DFT results

rhombohedral BiI3 (space group R-3, #148) by HSE06@PBE -> calculated band gap 2.99 eV; vs observed: band gap = 1.67 eV
orthorhombic ordered W0.75Mo0.25SeTe (space group Pmm2, #25), uniaxial strain ε = -1% along [001] by PBEsol -> electron effective mass m* 0.55 m_0
tetragonal GeSi5 (space group I-4m2, #119), (110)-plane biaxial strain: -0.5% by Tersoff (force field) -> strain energy 0.460 meV per atom, average in-plane normal stress (+ tensile, − compressive) -0.725 GPa
PdTaVS6, freestanding sheet by HSE06 (remark: doubtful: this k-mesh is coarse for a metal) -> work function 5.77 eV
orthorhombic Ag2CdTl (space group Pmm2, #25) by PET-MAD-S 1.6 (machine-learned potential) -> volume per atom 20.6 Å3/atom
hexagonal In2Bi (space group P6/mmm, #191) by LDA (remark: doubtful) -> density of states within about 0.2 eV of the Fermi energy 0.436 states/eV per atom
TaN (space group P63/mmc) by PBEsol -> density of states within about 0.2 eV of the Fermi energy 0.168 states/eV per atom, average electron speed at the Fermi level 4.382 10⁵ m/s, Voigt–Reuss–Hill shear modulus 231.3 GPa, VRH Young's modulus 572.6 GPa, elastic tensor component C11 681.7 GPa, elastic tensor component C12 238.1 GPa; vs observed: TaN (hexagonal): Young's modulus = 590 GPa
TaCo (space group Pm-3m) by LDA (VWN) -> density of states within about 0.4 eV of the Fermi energy 1.351 states/eV per atom, largest atomic spin magnetic moment 0.609 Bohr magnetons
trigonal In2AlAs2Sb (space group P3m1, #156), P = 2 GPa by PBEsol -> a-axis lattice constant 4.260 angstrom, unit cell dimension c 10.47 angstrom, mass density 5.327 g/cm3, mean nearest-neighbour distance 2.556 angstrom, shortest center-to-vertex distance in the In coordination polyhedron 2.608 angstrom, distance from indium to the furthest atom in its first coordination sphere 2.771 angstrom
tetragonal ordered ZrGe0.5Si0.5O4 (space group I-4, #82), (001)-plane biaxial strain: -2% by HSE06@PBE -> calculated band gap 6.40 eV
orthorhombic LuNbO4 (space group Cmmm, #65), P = 1.5 GPa by PBEsol -> volume per atom 12.4 Å3/atom
InGaP2 (space group P3m1) by PET-OMAD-S (machine-learned potential) -> volume per atom 22.8 Å3/atom
K2NiF4-type Sr2ZrO4 by r²SCAN -> volume per atom 15.5 Å3/atom
monoclinic ordered Mg0.5Zn0.5S (space group Cm, #8), (001)-plane biaxial strain: +1.2% by r²SCAN -> a-axis lattice constant 6.859 angstrom, cell parameter along the b axis 11.88 angstrom, unit cell dimension c 6.293 angstrom, mass density 2.989 g/cm3, mean nearest-neighbour distance 2.374 angstrom, shortest center-to-vertex distance in the Zn coordination polyhedron 2.342 angstrom
orthorhombic ScB5P6 (space group Amm2, #38) by PBE+D3(BJ) -> volume per atom 15.5 Å3/atom
cubic La2V2O7 (space group Fd-3m, #227) by PET-OMat-S (machine-learned potential) -> volume per atom 12.9 Å3/atom